DFT results

| compound | symmetry | case | method | remark | result |
|---|---|---|---|---|---|
| Sn₃Cd₅ | P4/mmm | - | HSE06 | doubtful: it relaxed to a cell whose proportions differ from the given one's by over 8%; without LO-TO splitting | top optical phonon 98 cm⁻¹ |
| Lu₂AsTe | P6₃/mmc | - | r²SCAN | - | lowest optical phonon at the zone centre (negative if imaginary) 56.16 cm⁻¹ |
| TaMo₂WO₈ | P2/m | - | PET-MAD-S 1.6 (machine-learned potential) | - | shear modulus (Hill average) 118.0 GPa; Young's modulus (Hill average) 308.4 GPa; Poisson's ratio (Hill average) 0.307; longitudinal speed of sound in a polycrystal 7.073 km/s; transverse speed of sound in a polycrystal 3.736 km/s; elastic Debye temperature 555.6 K |
| RbMgSb | P4/nmm | - | PET-OMAD-S (machine-learned potential) | - | elastic constant C44 9.80 GPa; Poisson's ratio (Hill average) 0.246; longitudinal speed of sound in a polycrystal 3.146 km/s; transverse speed of sound in a polycrystal 1.826 km/s; elastic Debye temperature 188.0 K |
| Rb2Ge2Se5 | P21/c | on the lattice of K2Ge2Se5 | r²SCAN | - | calculated smallest direct gap 2.385 eV |
| MnBGe | P2₁/m | - | r²SCAN+rVV10 | doubtful: it includes the strain energy of another functional's geometry | energy of formation 0.01 eV per atom |
| Mo₂Ru₂Nb₃ | R-3m | - | r²SCAN | - | density of states within about 0.2 eV of the Fermi level 0.866 states/eV per atom; shear modulus (Hill average) 96.85 GPa; Young's modulus (Hill average) 256.0 GPa; elastic constant C11 365.9 GPa; elastic constant C12 177.6 GPa; elastic constant C13 178.7 GPa |
| KMn2Br7 | Cmmm | - | LDA | not the ground state | calculated band gap 0.00 eV |
| Ba₄AsTe₂I | I4/mmm | with the lattice vectors of Ba₄SbTe₂I | LAK | - | hole mass (harmonic mean over directions) 0.643 m_e |
| Ir₂Y₇Te₂ | Imm2 | +1.5% isotropic strain within the (010) plane | r²SCAN | - | longest distance from Ir to its first shell of neighbours 3.132 Å; strain normal to the (010) plane -1.341 % |
| Ga4BP5 | R3m | - | LDA | - | volume 18.2 Å³ per atom |
| C₅H₁₃O₃P | P2₁/c | at a pressure of 1 GPa | rMS-RPBEl | doubtful | mean electron mass 1.70 electron masses |
| AgNiPt₄ | P4/mmm | collinear AFM, moments changing sign from one (001) plane to the next | r²SCAN | - | lattice constant a 2.751 Å; lattice constant c 11.81 Å; density 17.60 g/cm³; mean distance to the nearest neighbour 2.677 Å |
| Al₂Hf₅C₃ | R-3m | - | AM05 | - | calculated band gap 0.00 eV |
| Pd₂Ni₅Mn | I4/mmm | - | PET-OMat-S (machine-learned potential) | - | volume 12.2 Å³ per atom |
| Mn₄WNb | P-3m1 | +1% isotropic strain within the (0001) plane | HSE06 | - | calculated band gap 0.00 eV |